Q: What does GGA-PBEsol give for an atomic S adsorbate on the (111)-oriented surface of copper (Fm-3m) (unreconstructed, with the A step (close-packed, with a square microfacet), on the vicinal (557) surface with terraces 12.4 Å wide, one S per 7.6 Å of step, with S at the step, bonded to 2 Cu of the step's edge, 2 Cu of the step's foot and 1 Cu of the terrace) (remark: converged only to about 0.04 eV)?
A: The ΔΦ relative to the clean surface is 0.11 eV.